First-principles data

substitutional Be on the Ta site in amorphous Ru37Ta37N26 (average over sites) was studied in RPBE on r2SCAN geometries (remark: not checked against measurements; a learned potential made the glass; some hops differ from the host atom's; only 2 sites gave a value; sites were chosen for an easy hop of the host's atom), where its binding energy to a neighbouring Ta vacancy (positive if they attract) equals 0.52 eV.